magnesium-doped HfO₂, monoclinic P21/c polymorph, 6.25% cation-site substitution, 3.12% of O sites vacant as compensation, coherent with the (111) plane of the polar phase at +2% biaxial strain, in its own most stable orientation, one SQS supercell (Hf₃₀Mg₂O₆₂) by HSE06 on r2SCAN+rVV10 geometries (remark: not checked against measurements) => energy relative to the polar Pca21 film 6.4 meV per formula unit
beta-gallium oxide (#12), Ti(Ga)-Be(Ga) complex, charge +1, spin 1/2, on the Ga site with 4 O at a mean 1.84 Å and the Ga site with 6 O at a mean 2.00 Å, about Cs symmetry, nucleus: Ti with 6 O at 1.87 to 2.10 Å, part of the defect, 3.51 Å from the atom with the most spin by PBEsol on HSE06 geometries (remark: transition-metal guests' couplings missed their lab check) => isotropic ⁴⁷Ti hyperfine coupling a -0.11 MHz, axial ⁴⁷Ti hyperfine coupling b (A∥ = a + 2b) -0.08 MHz
AlN(10-10) with NH₂ and H coadsorbed one per site on all first-layer Al and N atoms respectively, band of the antisymmetric N-C stretch of CH3 bonded to N (the higher in wavenumber of 2 such; 2 modes per cell) at the reacting site after the step N-H* + Hf(NMe2)4 → N-Hf(NMe2)3* + HNMe2, computational cell 0.9 nm² in area by r2SCAN+rVV10 (remark: noisy force constants; the product may have lower forms) => harmonic wavenumber of the band's lowest mode 1164 cm-1, harmonic wavenumber of the band's highest mode 1179 cm-1, harmonic wavenumber (as seen by a field normal to the surface) 1164 cm-1, harmonic wavenumber (as seen by a field parallel to the surface) 1172 cm-1
vapor-phase conversion of NiCl₂ and SiH₂I₂ into NiClI and SiH₂ClI by exchange of ligands by ωB97X-D3(BJ) => activation entropy at 298 K and 1 bar (from separated reactants, triplet path) -161.0 J/(mol K), zero-point contribution to the activation enthalpy (from separated reactants, triplet path) 2.6 kJ/mol
monoclinic (P21/c) HfO2 with Ba on 3.12% of the cation sites and Mo on 3.12% of the cation sites, stress-free, one quasi-random Hf30BaMoO64 cell by DFT-PBEsol (remark: not checked against measurements) => shortest edge of the pseudocubic cell 5.119 Å, middle edge of the pseudocubic cell 5.199 Å, longest edge of the pseudocubic cell 5.264 Å
gallium nitride (GaN), Li(Ga)-Al(Ga) complex, charge -1, spin 1/2, about C1 symmetry, nucleus: Ga with 4 N at 1.93 to 1.96 Å, 1.94 Å from the atom with the most spin, the lower in isotropic coupling's size of 2 such by DFT-HSE06 (remark: the isotropic part lacks core polarization) => principal ⁶⁹Ga hyperfine value (smallest in size) -92.5 MHz, principal ⁶⁹Ga hyperfine value (middle in size) -93.2 MHz, principal ⁶⁹Ga hyperfine value (largest in size) -93.9 MHz
amorphous Ga-Zn-O with Ga:Zn = 1:1, O atom (bonded to 1 Ga and 3 Zn; 2.95 Å from the defect) at an O vacancy holding two H (charge 0; as two H on metals; the missing O was bonded to 2 Ga and 1 Zn; nearest metals Ga at 1.8 Å, Ga at 2.1 Å, Zn at 2.1 Å, Ga at 3.5 Å and Zn at 3.7 Å) by DFT-r2SCAN (remark: such values missed their lab check; a learned potential made the glass) => quadrupole coupling C_Q of ¹⁷O 3.31 MHz, field-gradient asymmetry η 0.40
interstitial H near the SiO₂/GaN(1-100) interface, d = 0.1 Å from interface 1 into a-SiO₂, bonding: 1 O (q = +1), 1 Si (q = -1) by DFT-HSE06 (remark: one site in one model; its depth differs with its charge; this method missed its lab check) => transition level above valence band of GaN (+1/-1) 2.97 eV, transition level below conduction band of GaN (+1/-1) 0.24 eV, transition level above valence band of amorphous SiO2 (+1/-1) 3.86 eV, transition level below conduction band of amorphous SiO2 (+1/-1) 3.61 eV